{"compound": "gallium nitride", "system": "B-Zn pair (BGa–ZnGa)", "method": "r2SCAN", "pairing energy for (B_Ga–Zn_Ga)^{×} formed from B_Ga^{×} + Zn_Ga^{×} (energy released on pairing) [eV]": 0.13, "pairing energy for (B_Ga–Zn_Ga)′ formed from B_Ga^{×} + Zn_Ga′ (energy released on pairing) [eV]": 0.11}
{"compound": "Li2GeO3", "space_group": "Cmc21", "system": "F on O's site, site 8b at 0.15 0.18 0.4, in the growth that favours it most", "method": "r2SCAN with HSE06 band edges", "E_form at the VBM (q = +1) [eV]": -2.25, "E_form at the VBM (q = 0) [eV]": 1.96, "E_form at the VBM (q = -1) [eV]": 5.84}